Calculated properties

Within rev-vdW-DF2//r2SCAN+rVV10, MoO2Cl2 adsorbed on a full inhibitor layer of (3-aminopropyl)triethoxysilane (bound by APTES + H* → SiC7H18NO2* + C2H6O; 1.4 per nm²) on OH-terminated amorphous SiO2 (4.1 OH nm⁻²) (slab cell with a surface area of 1.45 nm²) (remark: not checked against measurements; one patch of a glass that a learned potential made; the slab has a lower form) is found to have a molecular adsorption energy (negative if bound) of -0.85 eV.